Crystal & Space group & Theory & Compression modulus [GPa] \\
\hline
MgRhAuZn & Pmmm, No. 47 & r²SCAN & 139 \\
Pd3Pt3Ag2 & C2/m & r²SCAN & 186 \\
Sr$_{4}$Rh$_{2}$ZrO$_{9}$ & P321, No. 150 & r²SCAN & 111 \\
HfZn$_{2}$Sn & P4/mmm, No. 123 & r²SCAN & 106 \\
PrNiIn & P$\bar{6}$2m, No. 189 & r²SCAN & 82 \\
Y$_{3}$Rh$_{2}$In & P4/mmm, No. 123 & r²SCAN & 88 \\
Sc$_{4}$Mg$_{3}$Ag & P4/mmm, No. 123 & r²SCAN & 58 \\
NbFeNiAl & F$\bar{4}$3m, No. 216 & r²SCAN & 190 \\
Y$_{2}$Sc$_{2}$Sn$_{2}$O & I4/mmm, No. 139 & r²SCAN & 86 \\
Ti$_{3}$TaNi$_{2}$ & P4/mmm, No. 123 & r²SCAN & 162 \\
CaRuIn$_{4}$ & Pmma, No. 51 & r²SCAN & 66 \\
HfNb$_{2}$AlC$_{2}$ & P6$_{3}$/mmc, No. 194 & r²SCAN & 200 \\